When a (010)-oriented surface of B6 Er2 Re1 (space group Pbam) (B termination above B) is calculated with r²SCAN, the workfunction is 4.74 eV.

We ran r²SCAN on a disordered solid solution of PdSi0.75Ge0.25 (space group Pnma) and found that its formation enthalpy is -0.48 eV atom⁻¹.

We ran r²SCAN on a dilute Al impurity in Ga1 N2 Ti3 (space group P63/mmc) (remark: it replaces Ga) and found that its dissolution energy at saturation is 0.03 eV and its solute-induced volume change is 0.3 Å³ per solute atom.

When sulfur at the arsenic position in As2 Ir1 Rh1 Ti2 (space group Pm) (on the 1b lattice site at 0.12, 0.5, 0.88) is calculated with HSE06 (remark: further charges may be stable), the (+1/0) level relative to the valence band maximum is 1.58 eV and the (+1/0) level's depth below the conduction band minimum is 0.15 eV.